## gas-phase ligand exchange between ScBr3 and AlI3 to form ScBr2I and AlBrI2
collision-limit rate theory on PBE0-D3(BJ)//ωB97X-D3(BJ) results
remark: not checked against measurements; no saddle was found, and the real rate may be far lower; the pair may be trapped as a complex
log10 of an upper bound on the rate constant in cm³ molecule⁻¹ s⁻¹ (100 °C, high-pressure limit): -9.9
log10 of an upper bound on the rate constant in cm³ molecule⁻¹ s⁻¹ (200 °C, high-pressure limit): -9.8
log10 of an upper bound on the rate constant in cm³ molecule⁻¹ s⁻¹ (300 °C, high-pressure limit): -9.8
log10 of an upper bound on the rate constant in cm³ molecule⁻¹ s⁻¹ (400 °C, high-pressure limit): -9.7